DFT results

the gas-phase insertion Al(CH3)2Cl + GeH2 → Al(GeH2Cl)(CH3)2 by ωB97X-D3(BJ) (remark: the bond is only partly broken in the product) → r(Al···Cl) in the product (cleaved bond) 2.36 Å, Al-Cl Mayer BO (cleaved bond, product) 0.59, distance between the newly bonded Al and Ge atoms in the product 2.46 Å, Al–Ge Mayer bond order in the product (new bond) 0.69, distance between the newly bonded Ge and Cl atoms in the product 2.38 Å, Ge–Cl Mayer bond order in the product (new bond) 0.59
gas-phase ligand exchange Al(CH3CH(CH3)O)(CH3)2 + SiCl(CH3)3 → Al(CH3CH(CH3)O)(CH3)Cl + Si(CH3)4 by ωB97X-D3(BJ) → distance between the newly bonded Al and Cl atoms in the first product 2.11 Å, Mayer bond order of the new Al-Cl bond in the first product 1.14, charge on Al in the first product from Hirshfeld population analysis 0.60 e, new Si–C bond length in the second product 1.88 Å, Si-C Mayer BO (bond formed, product 2) 1.12, Hirshfeld charge at the Si center of the second product 0.39 e